Calculated properties

rhombohedral MgPtO2 (#166)
functional: DFT-PBE
density of states N(E) averaged over approximately E_F ± 0.2 eV: 1.239 states/eV per atom
avg. Fermi velocity v_F: 1.686 10⁵ m/s

hexagonal WTiS2Te2 (#187)
functional: PBE+D3(BJ)
V/N: 20.6 Å³/atom

orthorhombic Mn2Fe3Ni7 (#69)
functional: DFT-PBEsol
density of states N(E) averaged over approximately E_F ± 0.4 eV: 1.136 states/eV per atom
spin polarisation in the vicinity of the Fermi level: -4.88 %
largest atomic spin magnetic moment: 2.748 Bohr magnetons

orthorhombic LiAg3O2 (#72), sheared by +2.25% between the [010] and [001] axes
functional: PET-OMAD-S+D3(BJ) (machine-learned potential)
E(ε) − E(0): 0.585 meV atom⁻¹
stress in shear: 0.639 GPa

SnGeSeTe (Pmm2)
functional: DFT-PBEsol
remark: without LO-TO splitting
maximum zone-center phonon frequency (no LO-TO splitting): 158 cm^-1

Ti3VO8 (Immm)
functional: DFT-PBEsol
largest atomic spin magnetic moment: 0.835 Bohr magnetons

In5Ga3P3Sb5 (Pm)
functional: PET-OMAD-S (machine-learned potential)
Voigt–Reuss–Hill shear modulus: 22.61 GPa
aggregate Young's modulus Y (VRH): 59.04 GPa
Poisson's ratio (Hill): 0.305
empirically predicted hardness H_V: 3.415 GPa
polycrystalline longitudinal sound velocity: 3.873 km/s
transverse acoustic velocity v_T in polycrystalline form: 2.050 km/s

monoclinic InSe (C2/m), at 1.5 GPa
functional: PET-OMat-S+D3(BJ) (machine-learned potential)
remark: doubtful
lowest zone-centre optic mode frequency (negative when imaginary): 19.18 cm^-1

LuSnPBr (R3m), -1.5% uniaxial strain along [0001]
functional: rVV10
length of lattice vector a: 3.886 Å
unit cell dimension c: 25.50 Å
ρ: 6.044 g/cc
nearest-neighbor distance averaged over all atoms: 2.808 Å
smallest first-neighbour distance of bromine: 2.923 Å
first-shell Br bond distance (max.): 2.923 Å

trigonal TiNb3Ru6Al2 (#164)
functional: DFT-r2SCAN
V/N: 14.8 Å³/atom

Ti2SiGe (P2/m), -1.5% biaxial strain in the (001) plane
functional: DFT-PBE
V/N: 15.4 Å³/atom

trigonal Si2GeSn (#156), ε_biax = -1.5% in the (0001) plane
functional: GFN1-xTB (tight binding)
E(ε) − E(0): 4.898 meV atom⁻¹
⟨σ_∥⟩ (tension positive): -2.066 GPa

orthorhombic ZrSi2O6 (#21), fixed GeSi2O6 cell
functional: DFT-PBEsol
electron effective mass m*: 0.75 mₑ

trigonal TaSi4C5 (#156)
functional: PET-OMat-S (machine-learned potential)
formation enthalpy: -0.11 eV per atom

Ga8As5Sb3 (Cm), +0.5% uniaxial strain along [001]
functional: DFT-PBE
E(ε) − E(0): 0.156 meV atom⁻¹
uniaxial normal stress (compression negative): 0.440 GPa

monoclinic CoPtSi2 (#4), ε_biax = +2.25% in the (010) plane
functional: DFT-PBEsol
length of lattice vector a: 4.661 Å
lattice parameter b: 4.515 Å
unit cell dimension c: 4.831 Å
ρ: 10.14 g/cc
nearest-neighbor distance averaged over all atoms: 2.363 Å
smallest first-neighbour distance of silicon: 2.326 Å